Computed values

| Compound | Space group | System | Method | Remark | Result |
|---|---|---|---|---|---|
| cubic aluminum arsenide | F-43m, no. 216 | copper interstitial at the As-core 30-degree Shockley partial, Burgers vector 1/6⟨112⟩, line along ⟨110⟩, glide plane (111), core structure: glide set, with its core atoms paired along the line, one defect per 16.1 Å of line | HSE06 on r²SCAN geometries | not checked against measurements | lowest-formation-energy charge state in the dislocation core, E_F at midgap -1 e; stable q (bulk site, E_F − E_V = E_g/2) 1 e |
| cubic silicon | Fd-3m, no. 227 | interstitial Mg in the core of the full 60° dislocation, Burgers vector 1/2⟨110⟩, line along ⟨110⟩, glide plane (111), core structure: glide set, with a 5/7 ring and its core atoms paired along the line, one defect per 15.4 Å of line | HSE06 on r²SCAN geometries | not checked against measurements | lowest-formation-energy charge state in the dislocation core, E_F at midgap 0.00 e; stable q (bulk site, E_F − E_V = E_g/2) 2 e; ε(+2/+1) − E_VBM,bulk at the core 0.38 eV; ε(+1/0) − E_VBM,bulk at the core 0.46 eV; bulk defect level (+2/+1) above E_v 0.92 eV |
| hexagonal silicon carbide | P6_3mc, no. 186 | Na in an interstitial site at the C core of the sessile vacancy-type Frank partial, 4H polytype, Burgers vector 1/4[0001], line along ⟨11-20⟩, fault plane (0001), lowest core structure found, one defect per 12.3 Å of line | HSE06 on r²SCAN geometries | not checked against measurements | lowest-formation-energy charge state in the dislocation core, E_F at midgap 0.00 e; stable q (bulk site, E_F − E_V = E_g/2) 1 e; ε(+2/+1) − E_VBM,bulk at the core 1.10 eV; ε(+1/0) − E_VBM,bulk at the core 1.49 eV; ε(0/-1) − E_VBM,bulk at the core 2.04 eV |